First-principles data

| Crystal | System | Method | Remark | Result |
|---|---|---|---|---|
| aqueous cleavage of the Si-O bond of Si(OH)3-OAl(OH)3⁻ (a cluster model of a silicate of Al) by acid hydrolysis with H3O⁺ | 3 additional explicit H₂O, etchant at 1 mol L⁻¹, associative reaction path | LC-ωPBE-D3(BJ)/SMD//B3LYP-D4 | this method missed its lab check; the change with temperature is unreliable; the metal has fewer neighbors than in many solids, so may react far more easily than its film; the metal may hold too few waters; forms with a further bridge, which can be much lower, were left out | log10 of the Eyring rate constant per bond (s⁻¹) at 80 °C and 1 M etchant 0.5; log10 of the Eyring rate constant per bond (s⁻¹) at 160 °C and 1 M etchant 1.4 |
| HNMe2 adsorbed on amorphous HfO2 with 6.7 OH per nm² | coverage 0.84 × 10¹⁴ cm⁻², molecular state | RPA@PBEsol//r2SCAN+rVV10 | not checked against measurements; one small patch, and a learned potential made the glass | adsorption energy (negative if bound) -1.20 eV |
| YF3(010) slab | ligand transfer F* + AlCl(CH3)2 → CH3* + AlFCl(CH3), which hands CH3 to a top Y atom (originally bonded to 8 F), 1.66 nm² supercell | HSE06-D3(BJ)//r2SCAN+rVV10 | r2SCAN+rVV10 missed its lab check on barriers; a higher saddle may lie on the way; a lower path may exist | activation barrier relative to the adsorbed state 1.50 eV; transition-state energy vs. reactants at infinite separation -0.10 eV; reverse reaction barrier with the products still adsorbed 1.09 eV; overall barrier including desorption (largest rise from any state to a later one) 2.53 eV |
| Sc–Hf pair (neutral atoms, isolated) | state: lowest found, energy reference: free atoms | scalar-relativistic Hartree-Fock | not checked against measurements | pair potential V(r) at r = 0.7 Å 617.8 eV; pair potential V(r) at r = 0.8 Å 368.6 eV; pair potential V(r) at r = 0.9 Å 226.2 eV |
| ordinary-density a-SiO2 constructed with a bond-switching algorithm | one NH3 molecule, saddle-point configuration at one amorphous cell's Si7O7 ring bottleneck, nearest atom 2.33 Å from the center in the gas-free matrix, minimum penetrant–matrix distance H–O 1.99 Å | r2SCAN+rVV10 | the glass is a bond-switching model | net molecular charge (Bader) 0.01 e; maximum intramolecular bond length d_max 1.014 Å; maximum displacement d_max of any glass atom 0.34 Å; deformation energy of the glass 0.37 eV |
| bilayer of WSSe (Se-W-S from the bottom) on WSSe (S-W-Se from the bottom) in AbA CbC stacking | atomic planes listed from the bottom, A/B/C for anions and a/b/c for cations | r2SCAN+rVV10 | not checked against measurements | Γ-point valence band edge referenced to the upper vacuum level -5.868 eV; projected weight of the highest-energy valence band state on layer 1 from the bottom 50 %; projected weight of the highest-energy valence band state on layer 2 from the bottom 50 %; conduction-band minimum (CBM) located 0.55 of the way from Γ to K, measured from the upper-surface vacuum level -4.209 eV; wavefunction weight on layer 1 from the bottom at the conduction band edge Ec 50 %; wavefunction weight on layer 2 from the bottom at the conduction band edge Ec 50 % |
| gaseous NiO | name: nickel monoxide | ωB97M-V//ωB97X-D3(BJ) | not checked against measurements; the double hybrid and the other functionals disagree | ionisation energy (vertical) 9.09 eV |
| rhombohedral LAO | interstitial Pt | r2SCAN with HSE06 band edges | a lower state may be missing | zero-phonon line energy E_ZPL for capture of a hole by the defect with charge 0 3.42 eV; dFC (hole capture, initial charge state 0) 2.22 eV; average phonon energy for hole capture in charge state 0 25 meV; classical energy barrier for hole capture by multiphonon emission at charge 0 0.16 eV; full width at half maximum of the emission band at 300 K for hole capture at charge 0 0.83 eV |
| Y-doped wurtzite AlN with Y on 16.7% of cation sites | (0001) layer biaxially strained by +3%, one Al40Y8N48 quasirandom cell, no configurational averaging | HSE06 on r2SCAN+rVV10 geometries | this method missed its lab check | computed Eg (counting any defect levels) 4.27 eV |
| bare Ru(0001) | (cyclopentadienyl)tris(dimethylamido)hafnium adsorbed on a full inhibitor layer of thiophene (bound by thiophene → C4H4S*; 2.5 per nm²), 1.57 nm² cell | r2SCAN+rVV10 | not checked against measurements | adsorption energy of the intact molecule, negative when bound -1.00 eV |
| a single Ru adatom on Cu(100) with Mg in a quarter of its top layer | - | RPBE | not checked against measurements; the adatom is metastable, as it's lower once it enters or rearranges the surface; the added element's arrangement is assumed | Ea for hopping along the fast-diffusion direction 0.772 eV; exchange diffusion barrier with a surface atom 0.040 eV |
| amorphous In-Ga-Zn-O (In:Ga:Zn = 4:2:3) | O atom (neighbours Zn at 2.01 Å (which has 5 O), In at 2.15 Å (5 O), In at 2.22 Å (6 O), In at 2.24 Å (5 O)), pristine structure from quench run 5 | HSE06 ΔSCF on r2SCAN geometries | not checked against measurements; a learned potential made the glass | O 1s BE shift vs. mean O BE of the defect-free film -0.22 eV |
| adsorbed Mo monomer on compressively strained Ta(110) (3%, biaxial) | - | r2SCAN+rVV10 | this method missed its lab check on metal adatoms | adatom binding energy relative to the free atom (negative = bound) -4.819 eV |
| gaseous GeN | name: germanium mononitride | ωB97M-V//ωB97X-D3(BJ) | - | N 2p contribution to the hole orbital after ionisation without geometry relaxation 64 %; Ge 4p contribution to the hole orbital after ionisation without geometry relaxation 32 %; hole-orbital RMS radius (vertical ionisation) 1.4 Å |
| the reaction TiCl3* → TiCl2* + Cl* on Si-terminated TiSi(210) (axes b < c < a) | - | optB88-vdW//rev-vdW-DF2 | this method puts whole depositions too far uphill | reaction energy for separately adsorbed reactants and products 0.41 eV |
| monoclinic gallium(III) oxide | vacancy–C complex (V_O–C_O), minimum-energy configuration at every charge state | DD-r2SCAN | not checked against measurements | relaxation volume in charge state 0 9.9 Å^3; biaxial strain coefficient of the formation energy, (001) plane, tensile strain positive, charge state q = 0 -178 meV/%; formation energy change per unit tensile strain under [100] uniaxial stress, defect charge 0 -72 meV/% |